Simulation summary

the post-reactive complex for RuCl4 + AlH(CH3)2 → RuHCl3 + Al(CH3)2Cl (ligand exchange, gas phase) (singlet) was studied in ωB97X-D3(BJ) (remark: spin-contaminated), where its length of the additional Cl-Al bond between the two reactants equals 2.29 Å, its Mayer bond order of the additional Cl–Al bond between the two reactants equals 0.59, its q_Hirshfeld (first reactant fragment) equals -0.07 e and its magnitude of the net spin population on the first reactant's atoms equals 0.00.
An O atom (of a hydroxyl; neighbours Ga at 1.95 Å (which has 5 O), Zn at 2.07 Å (5 O); H at 0.976 Å; 0.98 Å from the defect) at an O vacancy holding two H (charge +2; as one H on metal and a hydroxyl; the missing O was bonded to 2 Ga and 1 Zn; nearest metals Ga at 1.5 Å, Zn at 2.4 Å, Ga at 2.5 Å, Zn at 3.1 Å and Zn at 3.3 Å) in amorphous GaZnO_x (Ga/Zn = 1/1) was studied in LAK on r2SCAN geometries (remark: such values missed their lab check; a learned potential made the glass; the sign means little, as η is near 1), where its C_Q (e²qQ/h) of ¹⁷O equals -6.23 MHz and its quadrupolar asymmetry parameter η_Q equals 0.93.